Computed values

When pyrite-type GeN2 in Pa-3 (+0.5% biaxial strain in the (001) plane) is calculated with DFT-HSE06, the calculated energy gap is 3.74 eV.